At the PET-MAD-S 1.6 (machine-learned potential) level, In2Te (space group #42) (shear strain of +5.4% between the [100] and [010] directions) shows an E_strain of 6.560 meV/atom and a shearing stress of 1.157 GPa.
At the r2SCAN meta-GGA level, TiMn2S4 (space group #8) shows a near-Fermi-level density of states (DOS, window half-width ≈ 0.2 eV) of 0.277 states/eV per atom, a spin polarization around the Fermi energy of 53.97 % and a largest local magnetic moment (spin contribution) of 4.331 Bohr magnetons.